DFT results

| Compound | Symmetry | Theory | a [Å] | Lattice constant b [Å] | c-axis lattice parameter [Å] | Volumetric mass density [g cm⁻³] | Mean distance to the closest neighbouring atom [Å] |
|---|---|---|---|---|---|---|---|
| Zr₂PtNiSi₄ | Pm | r²SCAN | 6.037 | 3.057 | 6.881 | 7.173 | 2.496 |